DFT results

LaTa2Fe3 (110) surface (No. 123), 10.7 Å thick by HSE06 => magnetization M 0.83 μB per atom